Calculated properties

## Ti2AlN [No. 194], scandium diffusing by the vacancy mechanism, on Al's site, paired with a vacancy of Al
r²SCAN results
m_Sc, lowest-energy state: 0 μ_B
defect relaxation volume in the ground state: 6.9 Å3
minimum Sc-Ti distance in the ground state: 2.87 Å
minimum Sc-Al distance in the ground state: 2.98 Å